Computed values

Crystal, Symmetry, System, Functional, Remark, Highest Γ-point phonon frequency [cm⁻¹]
CsNaSeF6, P312, "+2% biaxial strain in the (0001) plane, other dimensions held", GGA-PBEsol, without LO-TO splitting, 513
Si₂Ge₃C, "Imm2, orthorhombic", +1.5% [010]/[100] shear strain, MACE-MPA-0 (machine-learned potential), without LO-TO splitting, 485
Li-Zr-Pt-Ga compound LiZrPtGa, "F-43m, cubic", -, GGA-PBEsol, without LO-TO splitting, 389
Co-Fe-Al compound Co₂FeAl, "Fm-3m, cubic", "(001) biaxial strain, ε = -2%", r²SCAN, without LO-TO splitting, 376